Computed values

Within r2SCAN meta-GGA, Mn diffusion along the coincident-site Cu(111)/Al2O3(0001) heterointerface (Al-terminated α-Al2O3) (matched at 13:4 surface cells, rotated by 13.9°, Al2O3 strained by -4.2% and -4.2%) (remark: this method missed its lab check; an idealized interface; the cell's two interfaces act on each other across the thin layer) is found to have a vacancy-mediated migration barrier of substitutional Mn on Cu sites along [-101], as an Mn–vacancy pair of 1.60 eV, a vacancy-mediated migration barrier of substitutional Mn on Cu sites along [1-21], as an Mn–vacancy pair of 1.60 eV, a Mn interstitial/interstitialcy migration energy, [-101] direction of 1.23 eV and a Mn interstitial/interstitialcy migration energy, [1-21] direction of 1.23 eV.